DFT results

[r²SCAN on r²SCAN+rVV10 geometries] bare α-Al2O3(0001), surface O atom (bonded to 5 Al; 2.2 Å below the adsorbate-free surface's top heavy atom; one of 2 alike) beside reacted HCOOH (split into CHO2 (on Al) and H (on O)), coverage 0.73 per nm² (remark: other products may be lower): O Bader charge (ground state) = -1.70 e, atoms-in-molecules (AIM) charge on O with the core vacancy present and its charge counted = -0.99 e, CLS_max − CLS_min for O 1s over like atoms (initial state) = 0.12 eV
[r²SCAN] 2H-tungsten(IV) selenide [P63/mmc, #194], O_Se-H_i associate, 2H polytype, at the measured lattice, charge -1, atom: O with 1 H at 1.00 Å and 3 W at 2.21 Å, part of the defect: net Bader charge on O in the ground state = -1.26 e